According to DFT (r2SCAN), K$_{3}$Sc$_{2}$V$_{3}$O$_{12}$ (Ia$\bar{3}$d) has a ρ$_{calc}$ of 3.33 g/cm^3, a formation energy ΔE$_{cp}$ relative to the most competing phases of 2 meV per atom and an energy of cohesion of 5.81 eV per atom.
At the DFT (r2SCAN) level, Li$_{2}$PdPtH$_{2}$ (Cmmm) shows an electrical resistivity due to phonon scattering at room temperature along the least resistive direction of 3.02 micro-ohm cm.